First-principles data

## rhombohedral indium gallium zinc oxide (R3m, rhombohedral), lead at the indium position (Pb_In)
DD-RSH-CAM results
remark: this method missed its lab check
highest stable charge state: 1 e
q_min (lowest stable charge state): -1 e

## rhombohedral antimony telluride (R-3m, rhombohedral), nitrogen at the tellurium position (N_Te), Wyckoff position 6c, coordinated by 3 Sb at an average distance of 3.00 Å
hybrid DFT (HSE06) results
remark: this method missed its lab check
highest stable charge state: 0.00 e
q_min (lowest stable charge state): -1 e

## tetragonal zinc orthostannate (P4_122, tetragonal), interstitial magnesium (Mg_i)
DD-RSH-CAM results
remark: a further charge may be stable; a lower state may be missing; the guest may have taken a host atom's site; this method missed its lab check
highest stable charge state: 2 e

## 3C-SiC (F-43m), Li on Si's site
hybrid DFT (HSE06) results
highest stable charge state: 1 e

## Pb2ZrTiO6 (R3m), S on O's site, on the 9b site with 1 Ti + 1 Zr neighbours at a mean 2.05 Å
DD-RSH-CAM results
remark: a further charge may be stable
highest stable charge state: 6 e
q_min (lowest stable charge state): 0.00 e

## YAG (YAG), zinc at the aluminum position (Zn_Al), Wyckoff position 24d, coordinated by 4 O at an average distance of 1.77 Å
hybrid DFT (HSE06) results
remark: a charge may not be stable; a further charge may be stable; not checked against measurements
highest stable charge state: 3 e

## monoclinic zirconia (P2_1/c, monoclinic), interstitial tantalum (Ta_i)
r²SCAN with HSE06 band edges results
remark: a lower state may be missing; a further charge may be stable
highest stable charge state: 5 e
q_min (lowest stable charge state): 0.00 e

## cubic perovskite strontium titanate, indium at the strontium position (In_Sr)
DD-RSH-CAM results
remark: a further charge may be stable; this method missed its lab check
highest stable charge state: 1 e
q_min (lowest stable charge state): -1 e